DFT results

tetragonal Ag$_{6}$PNbS$_{8}$ (P-4m2); MACE-MPA-0 (machine-learned potential); elastic constant C44 2.29 GPa; Poisson's ratio (Hill average) 0.369
rhombohedral SrTl$_{2}$As$_{2}$ (R-3m); SevenNet-l3i5 (machine-learned potential); elastic constant C44 6.12 GPa; Poisson's ratio (Hill average) 0.325; longitudinal speed of sound in a polycrystal 2.490 km/s; transverse speed of sound in a polycrystal 1.268 km/s; elastic Debye temperature 132.6 K